Simulation summary

Formula & Space group & Functional & Result \\
\hline
orthorhombic Br4 Co1 K1 & Fddd & r²SCAN+U+rVV10 & calculated direct band gap 1.34 eV \\
tetragonal Ag1 F11 Rh2 & I4/mcm & HSE06 & calculated direct band gap 1.16 eV \\
monoclinic Ag1 F8 K1 Pd2 & P2/m & r²SCAN & calculated direct band gap 0.84 eV \\
monoclinic C₁₀H₁₄CuIS₂ & C2/m & HSE06 & calculated direct band gap 3.29 eV; bandgap calculated with spin–orbit coupling (SOC) 3.17 eV; calculated lowest direct bandgap including spin-orbit interaction 3.21 eV \\
Ca2Mg(BO3)2 & R-3m & HSE06 & calculated direct band gap 5.76 eV; bandgap calculated with spin–orbit coupling (SOC) 5.76 eV \\
monoclinic Gd3 O10 U2 & Cm & HSE06 & calculated direct band gap 2.42 eV \\
alpha-HC(NH₂)₂SnI₃ & Amm2 & HSE06 & calculated direct band gap 1.06 eV; bandgap calculated with spin–orbit coupling (SOC) 0.75 eV; calculated lowest direct bandgap including spin-orbit interaction 0.75 eV \\
orthorhombic Ag1 Ni1 S3 Sb1 & P2₁2₁2₁ & r²SCAN & calculated direct band gap 0.71 eV; bandgap calculated with spin–orbit coupling (SOC) 0.67 eV \\
trigonal Fe1 H6 Mg1 Rb2 & P3̄m1 & r²SCAN & calculated direct band gap 2.02 eV \\
Ba7Ru4O15Cl2 & R-3m & HSE06 & calculated direct band gap 0.92 eV \\
LiNiInF6 & P42nm & HSE06 & calculated direct band gap 5.65 eV \\
K2InNpO6 & Fm-3m & HSE06 & calculated direct band gap 2.88 eV; bandgap calculated with spin–orbit coupling (SOC) 2.43 eV; calculated lowest direct bandgap including spin-orbit interaction 2.46 eV \\
trigonal H3 K2 Rb1 & P3̄m1 & HSE06 & calculated direct band gap 4.23 eV; bandgap calculated with spin–orbit coupling (SOC) 4.23 eV \\
rhombohedral Se2 Te1 & R3̄m & GW (G0W0 from HSE06) & calculated direct band gap 0.98 eV; Z_VBM 0.75; spectral weight of the quasiparticle peak at the CBM 0.78; bandgap calculated with spin–orbit coupling (SOC) 0.42 eV; calculated lowest direct bandgap including spin-orbit interaction 0.86 eV \\
triclinic Co(VO)₂(PO₄)₂·4H₂O & P1̄ & HSE06 & calculated direct band gap 4.09 eV \\
Cs2CeSe2Cl2 & I4/mmm & r²SCAN+rVV10 & calculated direct band gap 0.38 eV \\
rhombohedral Cl8 Na2 Zn3 & R3̄m & HSE06 & calculated direct band gap 5.55 eV; bandgap calculated with spin–orbit coupling (SOC) 5.50 eV \\
PH4Br & P4/nmm & HSE06 & calculated direct band gap 5.42 eV; bandgap calculated with spin–orbit coupling (SOC) 5.14 eV; calculated lowest direct bandgap including spin-orbit interaction 5.30 eV \\
monoclinic Cs1 S3 Th1 & C2/m & r²SCAN+rVV10 & calculated direct band gap 1.91 eV; bandgap calculated with spin–orbit coupling (SOC) 1.85 eV \\
orthorhombic Ba(OH)₂·3H₂O & Pnma & HSE06 & calculated direct band gap 6.74 eV; bandgap calculated with spin–orbit coupling (SOC) 6.74 eV \\
monoclinic O6 Rh1 Sr3 & C2/m & HSE06 & calculated direct band gap 1.61 eV \\
hexagonal B1 Ca3 O3 P1 & P6₃/mmc & HSE06 & calculated direct band gap 3.30 eV; bandgap calculated with spin–orbit coupling (SOC) 3.30 eV \\
Fr2ReI6 & Fm-3m & HSE06 & calculated direct band gap 2.11 eV \\
orthorhombic Fe1 Gd1 K1 O3 & Cmcm & HSE06 & calculated direct band gap 2.41 eV \\